{"compound": "Mo2C", "space_group": "#60", "system": "S bound to the C vacancy, S adjacent to 6 Mo", "method": "RPBE on rescaled r2SCAN geometries", "remark": "not checked against measurements; the lowest interstitial has a host atom off its site, which may take a high barrier to reach; in the undisturbed crystal it would dissolve less, bind to vacancies more strongly and perhaps move faster", "binding energy Eb between the vacancy and the S interstitial (zero-point vibrations omitted, positive if binding is favourable) [eV]": 1.98, "S–vacancy binding energy (relative to interstitial S, positive for attraction, with r2SCAN ZPE correction) [eV]": 1.98}